Q: What does TASK give for a Si vacancy with added 3 H near the interface of SiO2 on the polar faces of 4H-SiC (interface 1 (SiO$_{2}$ on the silicon face, (0001), of 4H-SiC), 3.2 Å into the 4H-SiC) (remark: one site in one model; the same calculation in HSE06 missed its lab check)?
A: The transition level above valence band of 4H-SiC (0/-1) is 1.11 eV.